Computed values

formula, symmetry, case, theory, remark, E_surf [J m-2]
orthorhombic Al3Cu2CoZrSc2, Amm2, "(010) surface, thickness t = 22.6 Å", r2SCAN meta-GGA, -, 1.6
Pd2Cu7, P-31m, "(11-20) surface, 6.8 Å film", r²SCAN+SOC, doubtful: it includes the strain energy of another functional's geometry, 1.7
YNbAsO, P4/nmm, "(100) surface, 5.9 Å film", DFT (PBEsol), -, 1.7
orthorhombic SnAg4Au, Amm2, "(010) surface, thickness t = 9.2 Å", r2SCAN meta-GGA, -, 0.8
cubic Bi2SnHg, Fm-3m, "(110) surface, thickness t = 5.4 Å", DFT (PBEsol), -, 0.3
TiPt3, I4/mmm, "(100) surface, 7.8 Å film", HISS, doubtful: it includes the strain energy of another functional's geometry, 2.6
rhombohedral V2CS, R-3m, "(11-20) surface, thickness t = 4.6 Å", HSE06 hybrid DFT, doubtful: it includes the strain energy of another functional's geometry, 2.0
monoclinic Bi2Te2Se, P2_1/m, "(010) surface, thickness t = 6.5 Å", DFT-LDA, doubtful: it includes the strain energy of another functional's geometry, 0.5
monoclinic AuSr2N, P2_1/m, "(110) surface, thickness t = 8.9 Å", DFT (PBEsol), -, 0.8
Y3Te2Se, I4/mmm, "(100) surface, 8.4 Å film", r2SCAN meta-GGA, -, 0.8
Y2Cu2GeSn, P3m1, "(11-20) surface, 4.4 Å film", DFT-LDA, doubtful: it includes the strain energy of another functional's geometry, 1.6
C40 VSi2, P6_422, "(11-20) surface, thickness t = 9.8 Å", DFT (PBEsol), -, 2.5